DFT results

With PBE+D3(BJ), we obtain for monoclinic In2Sb2S3Te3 in Cm, no. 8 a lattice constant a of 19.04 Å, a lattice constant b of 4.034 Å, a lattice constant c of 7.087 Å, a density of 5.845 g/cm³, a mean distance to the nearest neighbour of 2.716 Å and a β of the conventional cell of 96.30 °.